Task: estimate the RPBE result for the (10$\bar{1}$1) face of rhombohedral Ac$_{2}$Pd$_{6}$Si (space group R$\bar{3}$m, no. 166).
Answer: non-dissociative CO$_{2}$ adsorption energy with the RPBE functional -0.48 eV

Task: estimate the r²SCAN result for hexagonal NbSi$_{2}$N$_{4}$ (space group P$\bar{6}$m2, no. 187).
Answer: calculated bandgap energy 0.5 eV

Task: estimate the r²SCAN result for orthorhombic InAsO$_{4}$ (indium(III) arsenate) (space group Pbcn, no. 60).
Answer: formation energy from the elements -1.6 eV/atom
In the lab, InAsO4 (phase not stated) shows a formation enthalpy of -233.8 kcal/mol (298 K).

Task: estimate the r2SCAN+rVV10 result for orthorhombic Rb$_{2}$ZnSe$_{2}$ (space group Ibam, no. 72).
Answer: volume per atom 32 A^3/atom

Task: estimate the r²SCAN result for cubic Mn$_{7}$Co (space group Im$\bar{3}$m, no. 229).
Answer: highest magnetic moment on any atom 3.71 μ_B, magnetization 0.59 T, magnitude of the spin polarisation of the Fermi-level density of states 18 % and energy of the lowest non-ferromagnetic order relative to the ferromagnetic state -198 meV per magnetic atom

Q: What does r2SCAN+rVV10 give for triclinic Sc$_{2}$Hf$_{5}$O$_{13}$ (space group P$\bar{1}$, no. 2)?
A: The rigidity modulus is 110 GPa and the E is 283 GPa.

Task: estimate the r²SCAN result for orthorhombic YNb$_{2}$O$_{6}$ (space group Pmc2$_{1}$, no. 26) (remark: the magnetic order is undecided).
Answer: highest magnetic moment on any atom 0.24 μ_B, magnetization 0.10 T, magnitude of the spin polarisation of the Fermi-level density of states 90 % and energy of the lowest non-ferromagnetic order relative to the ferromagnetic state 0.0 meV per magnetic atom

Q: What does r2SCAN+rVV10 give for monoclinic ScInHfSe$_{4}$ (space group P2$_{1}$/m, no. 11)?
A: The net magnetic moment μ is 0.0 μB per atom.